{"compound": "ZnSiN2 (zinc silicon nitride)", "space_group": "R3m", "system": "(11-20) face, 9.3 Å thick film", "method": "PBE+D3(BJ)", "electron affinity [eV]": 4.26}
{"compound": "GaAlO3 (gallium aluminum oxide)", "space_group": "R-3", "system": "(11-20) face, 9.9 Å thick film", "method": "PBE", "electron affinity [eV]": 4.87}
{"compound": "tolbachite (copper(II) chloride)", "space_group": "C2/m", "system": "ultrathin sheet, number of layers: 4", "method": "PBE0", "electron affinity [eV]": 5.22}
{"compound": "AsSe3Sn", "space_group": "R-3", "system": "ultrathin sheet, number of layers: 2", "method": "LDA", "electron affinity [eV]": 4.78}
{"compound": "Pt4SSe7", "system": "Sb_Pt (site 1 of 3) in a sheet, 1-in-8 replacement", "method": "HSE06", "remark": "doubtful", "electron affinity [eV]": 4.45}
{"compound": "Al5InAs6 (aluminum indium arsenide)", "space_group": "Cm", "system": "(010) face, 6.1 Å thick film", "method": "PBE", "electron affinity [eV]": 5.00}
{"compound": "Ge3S2SeSn3Te3 (010) surface", "space_group": "Cm", "system": "18.6 Å thick film", "method": "HSE06@PBE", "electron affinity [eV]": 3.92}
{"compound": "In2SeS", "space_group": "P-3m1", "system": "sheet, 1 layer", "method": "r2SCAN", "remark": "doubtful", "electron affinity [eV]": 4.24}
{"compound": "tetragonal silver gallium sulfide (110) surface", "system": "12.0 Å thick film", "method": "rev-vdW-DF2", "electron affinity [eV]": 4.57}
{"compound": "Ni2O3 (nickel(III) oxide)", "space_group": "R-3c", "system": "(0001) face, 6.6 Å thick film", "method": "PBE", "electron affinity [eV]": 5.26}
{"compound": "AlAsGaSb (11-20) surface", "space_group": "P3m1", "system": "4.2 Å thick film", "method": "PBE", "electron affinity [eV]": 3.72}
{"compound": "Pb4SnSe5 (lead tin selenide)", "space_group": "R-3m", "system": "(11-20) face, 4.3 Å thick film", "method": "r2SCAN", "electron affinity [eV]": 3.17}